Simulation summary

Task: estimate the LDA+SOC result for platinum lead silicide (Pt5PbSi) [P4/mmm, tetragonal].
Answer: mean density of states in a window of roughly ±0.4 eV centred on EF 0.238 states/eV per atom

Task: estimate the DFT (r2SCAN) result for the Re_Mo defect in intermetallic TiTaWMo [F-43m, cubic] (1 in every 8 substituted).
Answer: substitution energy E_sub -0.79 eV

Task: estimate the r2SCAN+rVV10 result for a neutral La interstitial in La2H2Cl3I [P3m1] (32-atom cell).
Answer: net μ_spin per cell 3 Bohr magnetons and maximum local spin moment 0.348 Bohr magnetons

Q: What does DFT-PBEsol give for Ag substituting for Ni (5-fold site) in La2PtNi3As4 [C222] (1 in 9)?
A: The mean density of states in a window of roughly ±0.4 eV centred on EF is 0.459 states/eV per atom.

Q: What does HISS give for the (110) face of intermetallic ScTa4Fe5 [P4/mmm, tetragonal] (film thickness 4.3 Å)?
A: The net spin moment is 0.57 μB per atom.

Task: estimate the PET-OMAD-S+D3(BJ) (machine-learned potential) result for intermetallic Sc4Rh5In [P4/mmm, tetragonal].
Answer: C44 73.27 GPa, Poisson's ratio (Voigt–Reuss–Hill average) 0.335, polycrystalline longitudinal sound velocity 5.234 km s⁻¹, polycrystalline transverse sound velocity 2.609 km s⁻¹ and θD from elastic constants 349.5 K

Q: What does vdW-DF2 give for the Sn_Ge defect in ZrSr2GeO6 [Fm-3m, cubic] (1 in every 4 substituted)?
A: The substitution energy E_sub is 0.46 eV.

Q: What does PBEsol+DMFT give for vanadium tungsten silicide (VW2Si6) [C222, orthorhombic]?
A: The largest long-lived d-shell local moment in the paramagnetic state is 0.217 Bohr magnetons, the instantaneous d-shell moment (maximum over sites) is 1.817 Bohr magnetons and the quasiparticle mass enhancement factor m*/mb is 1.125.

Q: What does rev-vdW-DF2 give for In substituting for Pt in PtSSe [P-3m1] (1 in 8)?
A: The substitution energy E_sub is 0.05 eV.

Task: estimate the DFT (r2SCAN) result for Ru2Ir2Co [R3m] (remark: doubtful).
Answer: min. optical phonon freq. at Γ (imag. as negative) 75.95 1/cm

Task: estimate the DFT-PBEsol result for the (010) surface of Al2VO5 [Cmcm] (9.3 Å film).
Answer: surface energy 1.10 J/m²

Task: estimate the DFT-PBEsol result for the V_W (q = 0) defect in WTi4C4N [R-3m, rhombohedral] (40-atom supercell).
Answer: mean density of states in a window of roughly ±0.4 eV centred on EF 0.276 states/eV per atom